{"formula": "non-crystalline InGaZnO4 formed by cooling at 3 kelvin per picosecond", "case": "O atom (neighbours Ga at 1.94 Å (which has 5 O), In at 2.08 Å (5 O), In at 2.20 Å (6 O), In at 2.24 Å (6 O)), quenched sample no. 4, free of defects, convolved with a 1 eV broadening function, energies calibrated on the observed peak of ZnO", "xc": "r2SCAN with half a core hole", "remark": "such values missed their lab check; a learned potential made the glass", "onset of the O K-edge absorption (where the cross-section reaches 0.25 Mb) [eV]": 531.85, "centroid of the O K-edge absorption (over 528 to 548 eV) [eV]": 538.84, "peak energy of the O K-edge absorption (1st of 2 peaks) [eV]": 534.7, "peak energy of the O K-edge absorption (2nd of 2 peaks) [eV]": 540.2}